{"formula": "SiMe3(NMe2) adsorbed on Si(100)-(2×1), with one Cl on each dimer atom", "case": "coverage 0.85 per nm², intact", "xc": "RPBE-D3//r2SCAN+rVV10", "remark": "not checked against measurements", "Ead (negative values indicate attraction to the surface) [eV]": -0.43}
{"formula": "decomposition of surface-bound H2 to 2 surface-bound hydrogen atoms on Mo(110) already carrying 8.9 Cl per nm²", "case": "1.12 nm² of surface per periodic cell", "xc": "r2SCAN+rVV10//rev-vdW-DF2", "remark": "the same calculation in rev-vdW-DF2 missed its lab check on clean surfaces' barriers", "transition-state energy relative to the adsorbed reactant [eV]": 0.45, "apparent activation energy relative to the gas-phase reactant [eV]": 0.40}
{"formula": "a-InGaZnO4 with OH coverage of 6.9 nm⁻²", "case": "C atom (in C6H18N3Si; bonded to 3 H and N; one of 6 alike) of reacted SiH(NMe2)3 (split into C6H18N3Si (on O) and H (on Ga)), 0.86 nm⁻² coverage", "xc": "PBEsol ΔSCF on r2SCAN+rVV10 geometries", "remark": "its lab check passed, but had no case like this; one small patch, and a learned potential made the glass; the surface is metastable, as it has a lower form; other products may be lower", "C 1s XPS peak position on a binding-energy scale zeroed at the adsorbate-free surface's vacuum level and calibrated with one measured line [eV]": 290.67}
{"formula": "bare α-Al2O3(0001)", "case": "ordered monolayer of the thiol C6H5F9S (R-SH → RS* + H*, R = 1H,1H,2H,2H-perfluorohexyl, H* on a surface anion)", "xc": "BEEF-vdW on rev-vdW-DF2 geometries", "remark": "not checked against measurements; a small difference, which magnifies errors", "reaction energy per additional molecule as coverage goes from 2.04 to 2.56 nm⁻² (negative if favourable) [eV]": -1.2, "reaction energy per additional molecule as coverage goes from 2.56 to 3.41 nm⁻² (negative if favourable) [eV]": -1.1}
{"formula": "the gas-phase dissociative ionization e⁻ + WF5(SMe) → WF5⁺ + SMe + 2 e⁻", "xc": "ωB97M-V//ωB97X-D3(BJ)", "remark": "not checked against measurements", "thermochemical threshold at 0 K [eV]": 11.31}
{"formula": "methylated amorphous SiO2 with 2.8 Si-CH3/nm² and 1.4 OH/nm² (model of SiOCH)", "case": "reaction O-H* + RuCp2 → O-Ru(C5H5)* + CpH (RuCp2 = bis(cyclopentadienyl)ruthenium) at a full inhibitor layer of (dimethylamino)trimethylsilane (bound by SiMe3(NMe2) + H* → SiC3H9* + C2H7N; 0.7 per nm²), 1.45 nm² surface unit cell, gas-phase pressure of 10 Pa", "xc": "transition-state theory on HSE06-D3(BJ)//r2SCAN+rVV10", "remark": "not checked against measurements; one patch of a glass that a learned potential made; the slab may have a lower form; with estimated vibrations", "Arrhenius parameter Ea for the rate constant from the adsorbed state at 250 °C [eV]": 2.63, "log10 of the rate constant from the adsorbed state in s⁻¹ at 250 °C": -13.4, "decadic logarithm of the reverse reaction rate constant, k in s⁻¹, at 250 °C": 7.4, "Ea for desorption of the gaseous product (Arrhenius, 250 °C) [eV]": 1.19, "250 °C desorption rate constant of the gaseous product, as log10(k/s⁻¹)": 7.1, "log10 of the reaction probability at 250 °C": -24.4}
{"formula": "CCHCO adsorbed on Ru(10-15)", "xc": "RPBE//rev-vdW-DF2", "remark": "the same calculation in rev-vdW-DF2 missed its lab check", "formation energy w.r.t. CH4(g) + H2O(g) + H2(g) [eV]": 4.39}
{"formula": "bcc Ta symmetric tilt GB (Σ = 33, boundary plane (714), rotation axis [11-2])", "xc": "r²SCAN", "remark": "not checked against measurements; may depend on the cell's size", "work of separation [J/m^2]": 4.17}
{"formula": "free-standing Hf0.5Zr0.5O2 slab (parent phase: polar orthorhombic Pca21, orientation: (110), cation layers: 8)", "case": "[001] polar axis, Hf and Zr on alternating atomic planes, HCl adsorbed on both surfaces at 3 per 37 Å² each", "xc": "one-shot HSE06 on r2SCAN+rVV10 orbitals and geometries", "remark": "not checked against measurements; sensitive to the arrangement of H; the k-mesh can miss a band edge", "ionisation potential averaged over the two faces [eV]": 8.84, "electron affinity E_vac − EC (avg. of both sides) [eV]": 3.62, "theoretical energy gap (counting any surface states) [eV]": 5.22}
{"formula": "beta-silicon nitride", "case": "O–vacancy defect pair (ON–VN), -1 charge state, S = 1/2, on a 3-fold coordinated N site (mean N–Si distance 1.73 Å) and a 3-fold one (mean N–Si distance 1.74 Å), near-Cs symmetry", "xc": "PBEsol on HSE06 geometries", "spin population summed over all N atoms [electrons]": 0.26, "spin population summed over all O atoms [electrons]": 0.03, "spin population summed over all Si atoms [electrons]": 0.71}
{"formula": "pristine Cu(111)", "case": "reaction RuO4 → RuO3* + O* at a full inhibitor layer of 1,3-dimethylimidazol-2-ylidene (bound by IMe → C5H7N2* + ½ H2; 3.4 per nm²), less one molecule per cell,, cell footprint 1.48 nm²", "xc": "optB88-vdW//r2SCAN+rVV10", "remark": "not checked against measurements; the inhibitors move aside, over an unknown barrier", "transition-state level, with the zero of energy at the separated reactants [eV]": -2.51, "Ea from the adsorbed state [eV]": 0.63, "shift of the transition-state energy by the inhibitor, inhibited less uninhibited surface, each at its best site [eV]": -0.62, "reaction energy before product desorption, relative to the separated reactants [eV]": -2.70}
{"formula": "pristine W(110)", "case": "HfCl4 adsorbed on a full inhibitor layer of tris(dimethylamino)(methyl)silane (bound by SiMe(NMe2)3 → SiC5H15N2* + C2H6N*; 1.3 per nm²), less one molecule per cell,, cell footprint 1.48 nm²", "xc": "r2SCAN+rVV10", "shortest distance from the molecule's Cl to the surface's W [Å]": 2.62, "shortest distance from the molecule's Hf to the surface's W [Å]": 2.54, "height of the precursor Hf atom above the topmost heavy atom of the undisturbed layer [Å]": -1.4, "net Bader charge of the adsorbed molecule [e]": -0.97}
{"formula": "tetragonal (P42/nmc) ZrO2", "case": "clamped to the polar phase's (001) plane at -3% biaxial strain, in its own lowest orientation", "xc": "r2SCAN+rVV10", "volume per cation [Å³]": 32.91, "half the trace of the in-plane stress tensor (tensile positive) [GPa]": -8.6}
{"formula": "HfO2", "sg": "Pca21", "case": "Ti migration by the vacancy mechanism, path: the lowest for long-range travel along one line, on Hf's site, paired with a vacancy of Hf, charge -4", "xc": "HSE", "remark": "not checked against measurements", "Em [eV]": 2.54}
{"formula": "ZrO2 + 6.25 at.% In + 6.25 at.% Nb (cation basis), orthorhombic Pbca, antipolar", "case": "fully relaxed, single Zr28In2Nb2O64 SQS", "xc": "LDA", "remark": "not checked against measurements", "smallest pseudocubic lattice constant [Å]": 4.980, "middle pseudocubic lattice parameter [Å]": 5.028, "long-axis lattice parameter of the pseudocubic cell [Å]": 5.205}
{"formula": "process SiS(g) + e⁻ → Si(g) + S⁺(g) + 2e⁻", "xc": "PBE0-D3(BJ)//ωB97X-D3(BJ)", "remark": "not checked against measurements", "thermochemical threshold at 0 K [eV]": 16.56}
{"formula": "Ir(111)-(2×2) with 0.25 ML of O in fcc sites", "case": "Cl atom (in AlCl2; bonded to Al) of reacted AlMeCl2 (split into AlCl2 (on Ir and O) and CH3 (on O)), 0.98 nm⁻² coverage", "xc": "RPBE ΔSCF on r2SCAN+rVV10 geometries", "remark": "not checked against measurements; other products may be lower", "core-level Cl 2p3/2 binding-energy shift (relative to Cl bonded to Al in gaseous AlMeCl2, after adding the adsorbate-free surface's work function) [eV]": -2.00}
{"formula": "rutile magnesium fluoride", "case": "S substitutional on F (SF)", "xc": "r²SCAN", "Bader charge on S for defect charge state q = +4 [e]": 1.83, "Bader charge on S for defect charge state q = +3 [e]": 1.32, "Bader charge on S for defect charge state q = +2 [e]": 0.55, "Bader charge on S for defect charge state q = +1 [e]": -0.18, "Bader charge on S for defect charge state q = 0 [e]": -0.80, "Bader charge on S for defect charge state q = -1 [e]": -1.56}
{"formula": "gas-phase reaction Sc(dmae)3 → Sc(dmae)2 + dmae", "case": "dmae: 2-dimethylaminoethoxo", "xc": "PBE0-D3(BJ)", "R(Sc-O_LG) in the reactant, LG = leaving group [Å]": 1.968, "R(Sc-N_LG) in the reactant, LG = leaving group [Å]": 2.623, "summed Wiberg-Mayer bond order to the departing ligand": 0.88, "Σq_Bader over the atoms of the leaving ligand, reactant state [e]": -0.71, "electronic dissociation energy to frozen fragments [kJ/mol]": 560}
{"formula": "AlN", "sg": "P63mc", "case": "wurtzite structure, in shear on (10-11) along [-12-10], other stresses relaxed", "xc": "r²SCAN", "initial shear modulus [GPa]": 133}
{"formula": "amorphous MoO3 with 4.1 OH per nm² (a model of molybdenum's native oxide) versus amorphous SiO2 with 4.1 OH per nm²", "case": "initial uptake of MoOCl4 with no inhibitor, precursor at 10 Pa", "xc": "transition-state theory on r2SCAN+rVV10 (no better than guessing on published processes)", "remark": "this method missed its lab check on sticking probabilities; first steps on ideal surfaces, not a film's selectivity; one patch of a glass that a learned potential made; the limits are for a further step that takes 1 s or no time; the slab has a lower form; this approach missed its lab check on selectivity; uptake on oxidised Mo is rough", "lower limit of log10 of the uptake rate on oxidized Mo over that on SiO2 at 250 °C": -7.8, "lower limit of log10 of the uptake rate on oxidized Mo over that on SiO2 at 400 °C": -9.2, "lower limit of log10 of the uptake rate on oxidized Mo over that on SiO2 at 550 °C": -9.8, "upper estimate of the log10 relative uptake rate, surface-oxidized Mo versus SiO2, at 250 °C": -1.9, "upper estimate of the log10 relative uptake rate, surface-oxidized Mo versus SiO2, at 400 °C": -1.6, "upper estimate of the log10 relative uptake rate, surface-oxidized Mo versus SiO2, at 550 °C": -1.2}
{"formula": "otherwise clean Si0.75Ge0.25(001)-2x1", "case": "reaction Cl* + H* → HCl(g) (recombinative desorption) at neighbouring atoms of two dimers in one row (Si-Cl and Si-H), cell cross-section 2.41 nm² parallel to the surface", "xc": "HSE06-D3(BJ)//r2SCAN+rVV10", "remark": "r2SCAN+rVV10 missed its lab check on barriers; no saddle was found; one random arrangement of the alloy", "activation energy [eV]": 2.56}
{"formula": "Cu(111) (fcc)/PdSi(010) (MnP-type) contact", "case": "layers listed bottom to top, 24:4 commensurate supercell, up to 1.4% strain, close-packed directions misaligned by 5° between successive crystals", "xc": "LAK + Landauer transport", "remark": "the same calculation in r2SCAN missed its lab check on sharp joins of pure metals; an idealized interface", "RA [fΩ m²]": 1.04, "average probability that an electron coming from the lower Cu is reflected [%]": 64.3, "mean backscattering probability for electrons from the upper PdSi [%]": 18.3, "areal Landauer conductance [×10¹⁵ S/m²]": 0.3973}
{"formula": "[Zr(C2H4NO2)(OH)3(H2O)]⁰(aq)", "case": "distorted octahedral, singlet, ligand bound by 1 amine N and 1 carboxyl O; ligand, in any protonation state: glycinate", "xc": "B3LYP-D4/C-PCM with no outer waters", "O-H bond distance (most positive H) [Å]": 0.971, "zero-point energy [kJ/mol]": 339.9, "CN(Zr)": 6}
{"formula": "TiC (titanium monocarbide)", "sg": "Fm-3m", "case": "Co substitutional on C (CoC)", "xc": "optB86b-vdW on r2SCAN geometries", "remark": "not checked against measurements", "solution energy of Co relative to bulk Co and diamond [eV]": 3.97}
{"formula": "amorphous In-Ga-Zn oxide (In:Ga:Zn = 5:1:6)", "case": "Zn atom (bonded to 4 O; 3.66 Å from the defect) at interstitial H (charge +1; as a hydroxyl; nearest metals Zn at 2.5 Å, Zn at 2.6 Å, In at 2.6 Å, In at 2.6 Å and In at 2.8 Å)", "xc": "r²SCAN", "remark": "not checked against measurements; a learned potential made the glass; without the cell's charged background, about 0.2 eV higher per unit of positive charge; with the core hole its sign may differ", "initial-state zinc 1s core-electron binding energy minus its mean value in the film without defects [eV]": 0.23, "initial-state zinc 1s core-electron binding energy minus that of the same atom without the defect [eV]": 0.00}
{"formula": "the gas-phase dissociation SeO2Cl⁺ (rearranged) → SeOCl + O⁺", "xc": "ωB97M-V//ωB97X-D3(BJ)", "remark": "not checked against measurements", "ΔE_diss(0 K) [eV]": 6.50}
{"formula": "oxidative addition reaction RhCl(CO) + SiH2Cl2 → Rh(SiH2Cl)Cl2(CO) in the gas phase", "xc": "PW6B95-D3(BJ)//ωB97X-D3(BJ)", "remark": "the same calculation in ωB97M-V missed its lab check on transition metals' reaction enthalpies", "reaction enthalpy ΔHr (298 K) [kJ/mol]": -78.2}
{"formula": "rutile TiO2 with 3 Ti replaced by Zr in a supercell of 8 formula units", "case": "1 SQS, zero stress, SG Cm, ideal rutile axes a ≤ b, single domain, 0 K, const. strain", "xc": "r2SCAN+rVV10 with PBEsol's Born charges and ε∞", "remark": "this method missed its lab check; the cell is polar, so this may be a frozen ferroelectric's response; undoped rutile TiO2 comes out much too soft", "directionally averaged static relative permittivity εr": 80.7, "static dielectric tensor component εaa": 79.9, "b-axis static dielectric constant": 71.7, "static permittivity parallel to the c axis": 90.6}
{"formula": "gaseous SiH2(NMe2)2", "case": "name: bis(dimethylamino)silane", "xc": "ωB97X-D3(BJ)", "distance between the central Si atom and a coordinating H atom [Å]": 1.493, "distance between the central Si atom and a coordinating N atom [Å]": 1.714, "H-Si-H bond angle [°]": 108, "smallest H–Si–N bond angle [°]": 104, "largest H–Si–N bond angle [°]": 116, "N-Si-N bond angle [°]": 110}
{"formula": "[Ti(OH)4(H2O)2](aq) + C2H4O2 ⇌ [Ti(C2H3O2)(OH)3(H2O)](aq) + 2 H2O", "case": "ligand, in any protonation state: acetate", "xc": "r2SCAN-D4/SMD//B3LYP-D4 with no outer waters", "remark": "not checked against measurements, and ωB97M-V/SMD's mean absolute error on binding constants is 8.1 log units", "log K at 25 °C": 6.0}